Simulation summary

1. ordered Ga₀.₅Al₀.₅As₀.₅Sb₀.₅ (11-20) (space group R3m), slab thickness = 12.6 Å: SevenNet-0 (machine-learned potential) surface energy 0.43 J m⁻²
2. Sc2SiGeO7 (space group Cm): PBE calculated density 3.716 g/cc, mean nearest-neighbour distance 1.764 Å, unit-cell parameter a 6.563 Å, lattice constant b 8.690 Å, c-axis length 4.863 Å, conventional unit-cell parameter β 102.8 °
3. ordered Sc₀.₅In₀.₅N (space group P4/mmm): PBE calculated E_gap 0.62 eV
4. RhAl₃ intermetallic (space group Pm-3m): revPBE DOS within ~0.4 eV of E_F 0.304 states/eV per atom
5. FeB-type TiSi (space group Pnma): PBEsol DOS within ~0.2 eV of E_F 0.313 states/eV per atom
6. AuCsICl₂ (space group Fmmm): PBEsol V/N 33.6 Å³ per atom
7. Ag (111), slab thickness = 9.6 Å: SCC-DFTB (tight binding) surface energy 1.08 J m⁻² [experimental value: Ag (Fm-3m): mean surface energy 1.14 J/m²]
8. MnP-type PdSi (001), slab thickness = 15.2 Å: LDA (remark: doubtful: it includes the strain energy of another functional's geometry) surface energy 1.90 J m⁻²
9. Zn₆S₅Te (space group P3m1), Br incorporated on the S sublattice (Br_{S}) (site 4 of 5), 1 in every 20 substituted: LDA calculated energy separation between the highest filled and lowest empty states 0.000 eV
10. wurtzite-derived MgGeN₂ (100), slab thickness = 11.1 Å: LDA electron affinity 3.70 eV
11. Ge2SiH, sheet, with F for the outermost H: r2SCAN electron affinity 6.29 eV
12. MoGeSi (110) (space group I4mm), slab thickness = 11.5 Å: revPBE (remark: doubtful: it includes the strain energy of another functional's geometry) surface energy 1.81 J m⁻²